Computed values

Compound & Space group & Case & Theory & Remark & top zone-centre optical mode [1/cm] \\
\hline
W4Se5Te3 & P3m1 & +3% uniaxial strain along [1-100] & rVV10 & without LO-TO splitting & 276 \\
rhombohedral Mo$_3$S$_5$Se & R3 & fixed Zr$_3$S$_5$Se cell & rVV10 & without LO-TO splitting & 422 \\